hybrid DFT (HSE06) run on orthorhombic Cl3Na7O2 (Immm) finished: calculated minimum vertical gap between the valence and conduction bands = 3.43 eV
VASP (PBE+U) run on Pd(100)|NiO|NiO|MgO at −0.7% strain finished: Φ = 3.46 eV, ordering energy E_order = 71.9 meV, work of separation = 0.779 J m⁻²